| Formula | Space group | System | Theory | Remark | Result | expt. |
|---|---|---|---|---|---|---|
| YReC | P4_2/mmc, no. 131 | - | r²SCAN+rVV10 | - | atomic volume 16.7 Å³/atom | - |
| KLaSiSe4 | P2_1, no. 4 | - | r²SCAN+rVV10 | - | magnetization M 0.00 μB/atom | - |
| Ba3Ti3O6(BO3)2 | P31m, no. 157 | - | r²SCAN | - | magnetization M 0.00 μB/atom | - |
| Pb3Ta4O13 | R3m, no. 160 | - | HSE06 | - | theoretical energy gap 4.13 eV | - |
| alpha-mercurous molybdate | C2/c, no. 15 | - | r²SCAN+D4 | - | sliding energy barrier 26.11 meV/Å²; barrier height for layer gliding (at the higher-barrier gap where there are two) 26.11 meV/Å² | - |
| CaSi2H4I2 | Fmm2, no. 42 | - | rev-vdW-DF2 | - | magnetization M 0.00 μB/atom | - |
| Y2CdH2 | I4/mmm, no. 139 | - | GGA-PBEsol | - | magnetization M 0.00 μB/atom | - |
| BiThN | P4/nmm, no. 129 | wavelength: 1064, thickness: 10 | r²SCAN, from the optical spectrum | - | plasma frequency of the Drude term 6.22 eV | - |
| TlSb(BO3)2 | R-3, no. 148 | - | GGA-PBEsol | - | formation energy per atom -1.85 eV atom⁻¹ | - |
| Ti2RuRh | Fm-3m, no. 225 | - | r²SCAN | - | formation energy per atom -0.80 eV atom⁻¹ | - |
| K2P3 | Fmmm, no. 69 | - | r²SCAN+rVV10 | - | theoretical Kane energy EP of the lowest direct interband transition 0.02 eV | - |
| LiPdH | P2_13, no. 198 | - | r²SCAN | - | density ρ 6.33 g cm⁻³; cohesive energy (E_coh) 3.07 eV atom⁻¹ | - |
| BeV2O6 | C2, no. 5 | - | r²SCAN | - | ε_elec from r2SCAN 3.81 | - |
| calcium bromide chloride | Pca2_1, no. 29 | - | a switching path (energies and Berry phases in r²SCAN+rVV10) | - | ideal switching field 11.4 MV/cm | - |
| Na2AuAs | Cmcm, no. 63 | - | r²SCAN | - | thermal pressure coefficient at room temperature (r2SCAN) 2.86 MPa/K | - |
| Li2BaCaBi2 | P-3m1, no. 164 | - | HSE06 | - | theoretical energy gap 0.68 eV | - |
| NiAs-type magnesium selenide | P6_3/mmc, no. 194 | - | a calculation of effective masses (r²SCAN on HSE06's structure, without spin-orbit coupling) | - | hole effective mass in the lightest direction 1.22 mₑ; mh* along the heaviest direction 2.46 mₑ; energy separation between the highest and second-highest valence bands at the VBM k-point 0.00 eV; minimum energy separation to the next conduction band for states near the CBM 3.91 eV; minimum splitting between the top two valence bands near the VBM 0.00 eV | - |
| PbV2O6 | Cm | - | r²SCAN+rVV10 | - | density ρ 5.88 g cm⁻³; cohesive energy (E_coh) 5.63 eV atom⁻¹ | PbV2O6 (Pnma): density = 5.88 g/cm³ |
| CuGaBr4 | P-42c, no. 112 | - | r²SCAN | without LO-TO splitting | highest optical phonon frequency at Γ 277 cm⁻¹ | - |
| mercuric bromide | I-42d, no. 122 | - | r²SCAN+rVV10 | - | formation energy per atom -0.49 eV atom⁻¹ | HgBr2 (Cmc21): formation enthalpy = -40.7 kcal/mol (298 K) |
| AcRu2As2 | I4/mmm | - | r²SCAN+rVV10 | - | atomic volume 19.9 Å³/atom | - |
| RbPdH2 | P4/mmm, no. 123 | - | r²SCAN+rVV10 | - | formation energy per atom -0.24 eV atom⁻¹ | - |
| AgCd2AlTe4 | I-42m, no. 121 | - | r²SCAN+rVV10 | - | CBM effective mass 0.13 mₑ | - |
| Y2AsO4(N3) | P-1, no. 2 | - | r²SCAN+rVV10 | - | static dielectric constant 10.2 | - |